crystal  symmetry  system  method  surface energy per unit area [J/m2]
(001)-oriented SbSc₅Te₅ surface  C2/m  terminated by a half-occupied layer of Te, with ScTe beneath  r2SCAN+rVV10  0.71
(100)-oriented MgCu2-type terbium dialuminide surface  -  terminated by a half-occupied layer of Tb, with 2 Al beneath  r2SCAN  1.50
Ba12Ga3O4  Im-3  (100) surface, ending in half a plane of O over 2 Ba  r2SCAN+rVV10  0.65
K6CoSe4  P63mc  (10-10) surface, ending in K over 2 K  r2SCAN+rVV10  0.34
(111)-oriented AuGa₂Ti surface  P4/mmm  AuGa2Ti-terminated, with AuGa2Ti beneath  r2SCAN  1.26
(101)-oriented AsSc₄Se₄ surface  I4/m  Se-terminated, with Sc beneath  r2SCAN  0.63
Li2Tm3Ge3  Cmcm  (100) surface, ending in Li2Tm3Ge3 over Li2Tm3Ge3  r2SCAN  1.49
(111̄)-oriented Cs₃NpO₄(OH)₂·3H₂O surface  C2/c  H-terminated, with 2 Cs, CsO₂, O, OH, 2 H, O₃H, H, H and O₂H beneath  r2SCAN  0.20
(001)-oriented Al₄Co₅Ge surface  P4/mmm  terminated by a half-occupied layer of Ge, with Co beneath  r2SCAN  1.67
(001)-oriented LaNb₃O₉ surface  P2₁/m  terminated by 2 O, with La beneath  r2SCAN  1.33
(010)-oriented Ca₃Fe₄O₂₄V₆ surface  P1̄  O-terminated, with FeO₂ beneath  r2SCAN+U  0.56
(100)-oriented zinc azide surface  C2  N-terminated, with N, N and Zn beneath  r2SCAN  0.37
(001)-oriented Ba₄O₁₀Sn₃ surface  Cmce  terminated by a half-occupied layer of O, with O beneath  r2SCAN  0.85
AgCu2PS4  Pmn21  (010) surface, ending in 2 S over 2 Cu  r2SCAN  0.21
YPdAl2  Cmcm  (010) surface, ending in Y over 2 Al  r2SCAN  1.34
(110)-oriented BaMn₃O₁₂P₃ surface  Imma  terminated by a half-occupied layer of Mn, with O beneath  r2SCAN  0.65
Cd3ZnS4  P-43m  (100) surface, ending in half a plane of Cd over 2 S  r2SCAN  0.66
(110)-oriented Ge₂MoO₆ surface  C2/c  Ge-terminated, with 3 O beneath  r2SCAN+U  0.79
(110)-oriented As₂Be surface  C2/c  terminated by 2 As, with BeAs beneath  r2SCAN  0.86
(0001)-oriented Al₂MgSi₂ surface  P3̄m1  terminated by a half-occupied layer of Mg, with Si beneath  r2SCAN  0.69
(112̄6)-oriented scandium(III) sulfide surface  R3̄  terminated by 2 S, with ScS beneath  r2SCAN  0.63
(001)-oriented Co₃Fe₂Ni₂ surface  C2/m  terminated by a half-occupied layer of Co, with Fe beneath  r2SCAN  2.69
(110)-oriented BiCa₂O₄ surface  Fd3̄m  terminated by a half-occupied layer of CaO₂, with CaBiO₂ beneath  r2SCAN  0.75
(100)-oriented Ge₃O₈Zn₂ surface  P4₃32  terminated by a half-occupied layer of Zn, with Ge₃O₈, 2 Zn, Ge₃O₈, 2 Zn, Ge₃O₈ and 2 Zn beneath  r2SCAN  1.20